First-principles data

silicon contacted by amorphous Ti0.50Si0.50 (sample 14) with B in place of Si at site 4 of plane 4 (4 neighboring Si atoms) / HSE06 with spin–orbit coupling / segregation energy from the bulk: -0.811 eV / shift of the electron barrier: 0.580 eV
H hopping along Si⁰-Si³⁺-CH2(for O) at a Si(110)/SiO2 interface, model H (entry 24: Si-Si 2.31 Å, Si-O-Si 133°) at +3.0% strain / PET-MAD (a learned potential) / energy change in the hop: 0.0582 eV / migration barrier: 1.34 eV
Mg migration along the O–Sn–O pathway (Sn substituted for Si⁴⁺) at the Si(110)/SiO2 interface (model B, around site 23, Si–O–Si angles of 139° and 128°) / hybrid DFT (HSE06) / formation energy relative to the atom in crystalline Si: -5.08 eV / energy change in the hop: 2.13 eV / migration barrier: 2.58 eV
As impurity occupying Si site 5 in layer 1 of an amorphous Ti0.50Si0.50 contact to Si (1 Ti and 4 Si neighbors, wide sample 6) / a tunnelling model on r2SCAN (VASP, relaxed) / log10 of the contact resistivity in Ω cm²: -9.21
Sb_Si defect at film site 4 of Si/a-Ti0.33Si0.67 interface sample 4 (coordination environment: 2 Ti, 3 Si) / r2SCAN (VASP, relaxed, spin orbit: False) / segregation energy from the bulk: -1.04 eV / shift of the electron barrier: -0.09 eV / volume added by the dopant: 4.90 Å³
HCOF elimination from F3Si–OCHF2 / r2SCAN-D4 (PySCF) / barrier: 1.032 eV / reaction energy: -0.200 eV
the insertion of SiHI into H3Si-Cl / r2SCAN (Psi4) / binding energy of the complex: 22.85 kJ/mol / insertion barrier: -5.96 kJ/mol
Σ27(115) grain boundary in Rh with H at interstitial site 1, F at interstitial site 2 and substitutional F at the loose site / DFT (r2SCAN) / segregation energy per defect: -1.88 eV / boundary energy: -3.41 J/m² / excess volume: 1.58 Å / specific resistance: 0.7079 fΩ m²
As migration along Si²⁺-O-Si⁴⁺ at the Si(001)/SiO2 interface (model A, across site 21, Si-O-Si angle 148°) / PET-MAD (a learned potential) / energy change in the hop: 0.530 eV / migration barrier: 1.02 eV
oxygen on the (0001) face of ruthenium after a 100-langmuir dose of O2 at 300 K / PET-MAD (a learned potential) / adsorption energy of the last O atoms: -2.10 eV / mean O adsorption energy: -3.04 eV
monolayer Nb/Mo(110) surface with adsorbed oxygen / r2SCAN (our DFT code) / O adsorption energy at 1/4 ML: -5.01 eV / O adsorption energy from 1/4 to 1/2 ML: -4.52 eV / O adsorption energy from 1/2 to 1 ML: -3.79 eV / change in work function at 1/4 ML: -0.09 eV
antimony dopant replacing germanium at site 6 of atomic plane 4 (coordinated by 2 Ge and 2 Si) at the interface between Si0.5Ge0.5 and amorphous Ti0.50(Si,Ge)0.50, wide sample 6 / HSE06 with spin–orbit coupling / segregation energy from the bulk: -0.852 eV / shift of the electron barrier: -0.508 eV
C atom diffusing along Si⁰–Si²⁺–O at the interface of SiO2 with (001)-oriented Si (model A, entry no. 38, Si–Si length 2.34 Å, Si–O–Si angle 143°) / hybrid DFT (HSE06) / formation energy relative to the atom in crystalline Si: 1.15 eV / energy change in the hop: 3.55 eV / migration barrier: 3.78 eV
oxygen adsorbed on an Ir bilayer on Pt(111) at a strain of +0.6% / the mean of r2SCAN and BEEF-vdW / O adsorption energy at 1/4 ML: -1.85 eV / change in work function at 1/4 ML: 0.07 eV / energy of swapping the top two layers under oxygen: 0.00 eV/atom
oxygen on a monolayer of Pt on Ru(0001), after 10 L of O2 at 450 K / PET-MAD (a learned potential) / adsorption energy of the last O atoms: -0.785 eV / mean O adsorption energy: -1.30 eV
Si diffusion at the SiO2/Si(001) interface via the O–Si⁴⁺–O path (model A, hop around site 16, ∠Si–O–Si = 140° and 162°) / r2SCAN (VASP, on a learned potential's structure) / formation energy relative to the atom in crystalline Si: 2.74 eV / energy change in the hop: 1.33 eV
atom of gallium moving along the Si(III)-O-Si(IV) bridge (no. 33, bridging angle 149°) at the model A interface of silicon (111) and SiO2 under an applied strain of -3.8% / PET-MAD (a learned potential) / formation energy relative to the atom in crystalline Si: 4.39 eV / energy change in the hop: 0.710 eV
Ga_Si in layer 1 of the a-Ti0.50(Si,Ge)0.50/Si0.5Ge0.5 contact (wide sample 9, site 2, coordination: 1 Ti, 1 Ge, 3 Si) / r2SCAN (VASP, relaxed, datasets: semicore) / segregation energy from the bulk: -0.49 eV / shift of the electron barrier: 0.0429 eV / volume added by the dopant: 0.695 Å³
Σ19(116) boundary in tungsten with boron occupying interstitial position 1 / PET-MAD (a learned potential) / segregation energy per defect: -3.36 eV / boundary energy: 0.696 J/m² / excess volume: 0.402 Å
Al substituting for Si in plane 5 (site 3, 4 Si neighbors) at the a-Ti0.50Si0.50/Si interface, wide sample 3 / HSE06 with spin–orbit coupling / segregation energy from the bulk: -0.931 eV / shift of the electron barrier: 0.440 eV
C in a void of the film (site 3, with 1 Ti and 4 Si as neighbours) at a contact of amorphous Ti0.50Si0.50 on Si, sample 2 / r2SCAN (our DFT code, unrelaxed) / segregation energy from the bulk: 0.131 eV / shift of the electron barrier: 0.00798 eV
oxygen on a monolayer of Be on Ni(111) at -4.5% strain / PET-MAD (a learned potential) / O adsorption energy at 1/4 ML: -5.21 eV / O adsorption energy from 1/4 to 1/2 ML: -5.28 eV / O adsorption energy from 1/2 to 1 ML: -3.50 eV / upright O vibration at 1/4 ML: 505 cm⁻¹
silicon contacted by amorphous Y0.33Si0.67 (sample 2) with Sb in place of Si at site 1 of plane 2 (4 neighboring Si atoms) / HSE06 with spin–orbit coupling / segregation energy from the bulk: -0.743 eV / shift of the electron barrier: -0.454 eV
the insertion of SiHCl into Cl2HSi-Cl / CCSD(T) at the basis limit / binding energy of the complex: 16.44 kJ/mol / insertion barrier: 13.31 kJ/mol / reaction energy: -179.72 kJ/mol